Computed values

crystal  system  method  result  experimental value
B1 indium(III) nitride  -  DFT-PBEsol  ρ_calc 8.509 g/cm³; mean nearest-neighbour distance 2.325 Å; unit-cell edge length a 4.650 Å; ⟨d⟩ from the N site to its 6 NNs 2.325 Å  InN (wurtzite, P63mc): density 6810 kg/m³, or 6.81 g/cm³ (300 K)
zincblende cadmium(II) telluride  biaxial ε∥ = +0.5%, (001) plane  DFT-PBEsol  ρ_calc 5.783 g/cm³; mean nearest-neighbour distance 2.818 Å; shortest Te–neighbor distance in the first coordination shell 2.818 Å; distance from Te to its farthest first-shell neighbor 2.818 Å; ε⊥ (normal to the (001) plane) -0.679 %  unstrained CdTe (cubic, F-43m): density 5.86 g/cm³